| Compound | Symmetry | Case | Theory | Result |
|---|---|---|---|---|
| LiMg4GaP4 | C2/m | gap: HSE06, wavelength: 589, thickness: 500 | r²SCAN with independent particles and HSE06's gap | spread in the absorption edge across light polarizations 0.65 eV; α(589 nm) 0.87 per μm; theoretical maximum solar cell efficiency for a film 500 nm thick 15.2 %; high-frequency dielectric constant ε∞ in the independent-particle approximation 8.10 |
| disodium disulfide | Pmm2, No. 25 | - | r²SCAN | magnetization M 0.00 Bohr magnetons per atom |
| K₂TeSe₂ | Immm, No. 71 | - | r²SCAN+rVV10 | lowest optical phonon frequency ω_opt(Γ) 20 1/cm; frequency of the highest optical mode at the Γ point (LO–TO splitting included) 191 1/cm; mean infrared-active phonon frequency 21 1/cm |
| Ag₃LiTe₂ | Pc, No. 7 | - | r²SCAN | volume 22.6 Å³/atom |